Computed values

When AuAg in P-6m2 is calculated with DFT (PBEsol) (remark: doubtful: it includes the strain energy of another functional's geometry), the energy relative to the CuPt type structure is 4.02 meV/atom.

We ran DFT (PBE) on TaNiSi2 in Pmm2 (in the unit cell of HfNiSi2) and found that its density of states within about 0.4 eV of the Fermi level is 0.479 states/eV per atom.

When Ti2FePt3 in R-3m is calculated with MACE-MPA-0 (machine-learned potential), the lowest optical phonon at the zone centre (negative if imaginary) is -61.40 cm⁻¹.

When a two-dimensional structure of WReS3Se is calculated with DFT (PBEsol) (remark: doubtful), the work function is 4.5 eV.